Computed values

crystal; symmetry; system; functional; remark; result
aluminum sulfide (Al2S3); C2/m, no. 12; (100) facet, 22.3 Å film; HSE06 hybrid DFT; -; IP 6.86 eV
wolframite-type iron(II) molybdate(001) slab; -; 4.9 Å film; HSE06 hybrid DFT; -; theoretical band-gap energy 2.41 eV
disilicon carbide (Si2C); P2/m, no. 10; -; AM05; -; D(E) averaged from about 0.4 eV below to about 0.4 eV above E_F 0.121 states/eV per atom
copper(II) tantalate (CuTa2O6); P-1, no. 2; Ti dopant on a Ta site, 1 in 8; r2SCAN meta-GGA; "not the ground state; doubtful: the cell may not be fully relaxed"; largest on-site spin moment 0.599 μ_B
BaSr2Fe2O6; I4/mmm; (101) surface, 11.3 Å film; PBEsol+DMFT; not the ground state; "maximum dynamically screened moment of a d shell in the paramagnetic state 4.691 μ_B; largest unscreened (instantaneous) d-shell local moment 4.720 μ_B"
AlGaZn2Ca; I-4m2, no. 119; Cd dopant on a Zn site, 1 in 10; HSE06 hybrid DFT; -; energy of substitution 0.34 eV
V8Ti3ZrN4; I4mm, no. 107; -; r2SCAN meta-GGA; -; theoretical band-gap energy 0.00 eV
Zn2RuY; I4/mmm, no. 139; Ga dopant on a Zn site, 1 in 16; r2SCAN meta-GGA; -; D(E) averaged from about 0.4 eV below to about 0.4 eV above E_F 0.371 states/eV per atom